Calculated properties

[TaO(C$_4$H$_5$O$_4$)(OH)$_2$(H$_2$O)$_2$] in water, distorted octahedral, singlet, ligand bound by 1 carboxyl O, protonated at carboxyl O; ligand, in any protonation state: succinate | ωB97M-V/SMD//B3LYP-D4 with no outer waters | Wiberg bond order from Ta to the ligand's carboxyl O 0.51 | Wiberg bond order from Ta to oxo 1.74 | lowest Wiberg bond order from Ta to hydroxide 0.85 | highest Wiberg bond order from Ta to hydroxide 0.87 | lowest Wiberg bond order from Ta to water 0.21 | highest Wiberg bond order from Ta to water 0.35